formula, symmetry, theory, theoretical Eg^dir [eV]
wolframite InTaO4, P2/c, PBEsol, 3.789
PbTi2SnO6, "Fm-3m, cubic", HSE06, 2.288